Computed values

We ran PBEsol on Ba2Sr2N2FBr (P2/m) (remark: doubtful: the cell and its end members may not have kept one structure) and found that its energy of mixing from Ba4N2FBr and Sr4N2FBr in the R-3m structure is 26.22 meV/atom.